Computed values

## clean (0001) face of Al2O3 in the alpha phase, surface O atom (bonded to 3 Al, and to Zr of the adsorbate; 0.1 Å below the adsorbate-free surface's top heavy atom; one of 3 alike) beside intact adsorbed Zr(NMe2)4, coverage 0.73 per nm²
r2SCAN+rVV10 results
d_min(O–Al): 1.78 Å
distance from O to its farthest bonded Al neighbor: 1.97 Å
oxygen–zirconium bond distance to the adsorbate: 2.38 Å

## Y-doped wurtzite AlN with Y on 16.7% of cation sites, filling adjacent (0001) planes one after another, stress-free, Al40Y8N48 cell
r2SCAN results
piezoelectrically stiffened longitudinal sound velocity along the c axis: 9.42 km s⁻¹

## gaseous Mg(OH)2
PBE0-D3(BJ) results
r(Mg-O) between the central atom and the ligand: 1.774 Å
IAO atomic charge at the Mg centre: 1.75 e
net atomic charge of the central magnesium atom by Bader partitioning: 1.77 e

## Zr-doped polar orthorhombic HfO2 (Pca2₁) with Zr on 25% of cation sites, stress-free, one quasi-random Hf24Zr8O64 cell, single domain, axis 1 the long one and 3 along the polarization as counted from fluorite
r2SCAN results
remark: not checked against measurements
stress-form piezoelectric constant (e33): -1.32 C/m²
stress-form piezoelectric constant (e31): -1.84 C/m²
stress-form piezoelectric constant (e32): -1.55 C/m²
stress-form piezoelectric constant (e15): -0.29 C/m²
stress-form piezoelectric constant (e24): 0.66 C/m²

## the gas-phase dissociation XeF⁺ → Xe⁺ + F
ωB97M-V//ωB97X-D3(BJ) results
remark: not checked against measurements
dissociation energy at 0 K: 1.70 eV

## InGaZnO4 (amorphous, low density, 5.24 g/cm³), O atom (neighbours Ga at 1.82 Å (which has 4 O), In at 2.16 Å (5 O), In at 2.19 Å (6 O); 3.47 Å from the defect) at an O vacancy holding one H (charge +1; as H on metal; the missing O was bonded to 1 In, 1 Ga and 1 Zn; nearest metals In at 2.1 Å, Zn at 2.4 Å, Ga at 3.3 Å, In at 3.5 Å and Zn at 3.7 Å)
LAK on r2SCAN geometries results
remark: such values missed their lab check; a learned potential made the glass; includes a lasting rearrangement of the glass; the sign means little, as η is near 1
C_Q (e²qQ/h) of ¹⁷O: -4.05 MHz
EFG tensor asymmetry: 0.92

## zinc-blende SiGe, F interstitial (F_i), an ordered alloy, in its lowest form at each charge
DD-r2SCAN results
remark: not checked against measurements
lowest principal value of the elastic dipole tensor for q = -1, EF = E_VBM (positive = expansive): 1.6 eV
second-largest principal value of the elastic dipole tensor Pij at q = -1 with the Fermi level at the valence band edge (positive sign for expansion): 4.3 eV
P1 in the -1 charge state for EF = Ev (elastic dipole principal values ordered P1 ≥ P2 ≥ P3, positive for dilatation of the crystal): 4.3 eV

## aqueous-phase Si-N cleavage by HF + AcOH in Si(OH)3-NH2 (SiN cluster model), 3 further explicit waters, etchant at 1 mol/L, its parts already together, associative path
LC-ωPBE-D3(BJ)/SMD//B3LYP-D4 results
remark: this method missed its lab check; the change with temperature is unreliable; ωB97M-V's Si-N barriers are far below those from measured etch rates
log10 of the Eyring rate constant per bond (s⁻¹) at 80 °C and 1 M preassociated etchant: 10.1

## α-cristobalite SiO2(101) with 2.4 OSiMe3 and 2.4 OH per nm², Cl atom (bonded to Si of the surface) of reacted Cl2 (split into CH3Cl (with CH3 from the slab, with no bond to the surface) and Cl (on Si)), coverage 0.61 per nm²
r2SCAN ΔSCF on r2SCAN+rVV10 geometries results
remark: its lab check passed, but had no case like this; one of several forms of this termination; other products may be lower
binding energy Eb of the chlorine 2p3/2 level with respect to the vacuum level of the surface without adsorbates (calibrated to one measured line): 204.41 eV

## OH-terminated amorphous HfO2 (6.7 OH nm⁻²), reaction O-H* + Hf(NMe2)4 → O-Hf(NMe2)3* + HNMe2 (Hf(NMe2)4 = tetrakis(dimethylamido)hafnium) at a full inhibitor layer of methanethiol (bound by MeSH + OH* → CH3S* + H2O; 3.3 per nm²), 1.19 nm² cell
ωB97M-V//r2SCAN+rVV10 results
remark: not checked against measurements; from a constrained structure, not a true saddle; one patch of a glass that a learned potential made
transition-state energy referenced to the reactants at infinite separation: -1.50 eV
ΔETS = ETS(with inhibitor) − ETS(without inhibitor), best site on each surface: 0.63 eV

## chlorine-terminated Si(110) surface, reaction H2(g) + Cl* → H* + HCl(g) (exchange with a surface group; the two bonds swap partners) at a surface Si atom, 1.25 nm² cell
r2SCAN+rVV10 results
remark: not checked against measurements; a higher saddle may lie on the way; includes the strain of a crowded layer
Ea from the adsorbed state: 1.86 eV
apparent barrier referenced to separated reactants: 1.83 eV
Eb,rev referenced to the adsorbed products: 1.71 eV

## the aqueous cleavage of the Al-O bond of Al(OH)2(H2O)-OSi(OH)3 (a cluster model of a silicate of Al) by H2O2 (keeping its O-O bond), 3 further explicit waters, etchant at 1 mol/L, a path on which the metal first binds the new group
DLPNO-CCSD(T)/CBS//B3LYP-D4 plus ωB97M-V/SMD solvation results
remark: this method missed its lab check; the change with temperature is unreliable; the metal has fewer neighbors than in many solids, so may react far more easily than its film; the metal may hold too few waters; ωB97M-V's barriers on metals are below measured ones; forms with a further bridge, which can be much lower, were left out
log10 of the reaction rate per bond in 1/s from the Eyring equation at 80 °C with 1 M etchant: 2.0

## isolated slab with 8 metal-atom layers built from bulk P42/nmc ZrO2 in the (100) orientation, indexed on a 3.6 × 3.6 × 5.2 Å cell, with 5 H2O taken up on each face per 37 Å² cell
r2SCAN+rVV10 results
remark: not checked against measurements; some molecules are loosely bound and turn easily; sensitive to the arrangement of H; the k-mesh can miss a band edge
electron affinity from the bulk CBM, averaged over both surfaces: 1.50 eV

## the aqueous oxidation of the Ge-H bond of Ge(GeH3)2(OH)-H (a cluster model of germanium) by H2O2, 3 further explicit waters, etchant at 1 mol/L, one-step oxidation
ωB97M-V/SMD//B3LYP-D4 results
remark: this method missed its lab check; probably too high, as this functional overestimates saddles with a long O-O bond
electronic energy of the transition state relative to the separated reactants (Ge-O forms, H-O forms, Ge-H breaks, O-O breaks and H transfer): 103.8 kJ/mol

## BF3 on an otherwise clean Mo(110) surface, coverage 0.89 per nm², intact
r2SCAN+rVV10 results
remark: this method missed its lab check
adsorbate binding energy Eb (more negative = stronger binding): -0.89 eV

## 5-atom platinum cluster on the (0001) surface of cobalt, lowest flat-lying form
RPBE results
min. d(Pt–Pt), intracluster: 2.67 Å
min. distance to a surface cobalt atom: 2.46 Å
Σq_Bader over the cluster atoms: -1.62 e
Σm_Hirshfeld over the cluster atoms (spin only): 2.4 Bohr magnetons
adhesion energy relative to the free cluster frozen in its supported geometry (positive = bound): 11.26 eV